Simulation summary

α-cristobalite SiO2(101) with 2.4 OSiMe3 and 2.4 OH per nm², F atom (bonded to Si of the surface; one of 2 alike) of reacted ClF3 (split into CH3Cl (with CH3 from the slab, with no bond to the surface), CH3F (with CH3 from the slab, with no bond to the surface) and 2 × F (on Si)), coverage 0.61 per nm²; r2SCAN on r2SCAN+rVV10 geometries (remark: one of several forms of this termination; other products may be lower); F Bader charge (ground state): -0.86 e; QTAIM charge of F in the presence of the core hole, including the hole's charge: -0.04 e; gain in QTAIM electron population of the adsorbate due to the core hole (exaggerates the charge transfer): 0.19; spread of initial-state F 1s binding-energy shifts over like sites (maximum minus minimum): 0.14 eV
hydroxylated α-Al₂O₃(0001) termination with 15.3 μ-OH/nm², F atom (in HF, which has no bond to the surface; bonded to H; accepting 2 H bonds from O, donating an H bond to O) of reacted F2 (split into F (on O) and HF (with H from the slab, with no bond to the surface)), coverage 0.73 per nm²; r2SCAN on r2SCAN+rVV10 geometries (remark: other products may be lower); F Bader charge (ground state): -0.82 e; QTAIM charge of F in the presence of the core hole, including the hole's charge: 0.01 e; gain in QTAIM electron population of the adsorbate due to the core hole (exaggerates the charge transfer): 0.18
F-terminated m-HfO₂(1̄11) (18.3 F nm⁻²), surface F atom (bonded to Hf; 0.5 Å below the adsorbate-free surface's top heavy atom) beside intact adsorbed MeOH, coverage 0.76 per nm²; r2SCAN on r2SCAN+rVV10 geometries (remark: the surface is metastable, as it has a lower form; a bond of the surface opens); F Bader charge (ground state): -0.68 e; QTAIM charge of F in the presence of the core hole, including the hole's charge: 0.05 e
CaF2 in Fm-3m, interstitial H next to interstitial H, charge 0, atom: F with 4 Ca at 2.33 to 2.39 Å, 2.0 Å from the defect; r2SCAN; net Bader charge on F in the ground state: -0.84 e; defect-induced change in the Bader charge on fluorine: 0.01 e